Simulation summary

| crystal | symmetry | system | theory | result |
|---|---|---|---|---|
| hexagonal Ta₄Co₃ | P6/mmm | spin-restricted | r2SCAN meta-GGA | atomic volume 14 Å³ per atom |
| rhombohedral CrSiSe₃ | R-3 | - | r2SCAN+rVV10 | atomic volume 22 Å³ per atom |
| tetragonal ReAlGe | I4mm | - | r2SCANh | net magnetic moment μ 0.0 Bohr magnetons per atom |
| monoclinic Zr₆Si₂O₁₅ | Cm | neutral v_O center | r2SCAN meta-GGA | vacancy-induced change in total magnetic moment 0.00 Bohr magnetons |
| tetragonal PrCoB | P4/nmm | - | r2SCAN+rVV10 | shear modulus 44 GPa; elastic modulus (E) 108 GPa |
| monoclinic ZrNb₂Te₆ | C2/m | spin-restricted | r2SCAN+D4 | atomic volume 29 Å³ per atom |
| rhombohedral Mg₃HfCu₈ | R3m | - | r2SCAN meta-GGA | density 7.47 g/cm³; energy relative to competing phases 3 meV atom⁻¹; cohesive energy 3.69 eV/atom; density of states at the Fermi level 0.49 per eV per atom |
| trigonal Co₄Ta₂O₉ | P-3c1 | - | r2SCAN meta-GGA | heat of formation -2.0 eV/atom |
| rhombohedral Sr₂Rh₃Zn | R-3m | - | DFT (PBEsol) | density 8.19 g/cm³; energy relative to competing phases -14 meV atom⁻¹; density of states at the Fermi level 0.73 per eV per atom |
| tetragonal Y₇Sn₃C₂ (001) surface | I4/mmm | - | r2SCAN+rVV10 | E_surf 0.8 J m-2 |
| tetragonal HfPd₂ | I4/mmm | - | r2SCAN meta-GGA | density 12.91 g/cm³; energy relative to competing phases 8 meV atom⁻¹; cohesive energy 5.70 eV/atom; density of states at the Fermi level 0.58 per eV per atom |
| A15 Nb₃Pt (210) surface | - | - | r2SCAN meta-GGA | E_surf 2.6 J m-2 |